Simulation summary

According to r2SCAN meta-GGA, the (103) surface of SrCu2Ge2 [I4/mmm] (ending in Cu over Ge) has a surface energy γ of 0.86 J m⁻².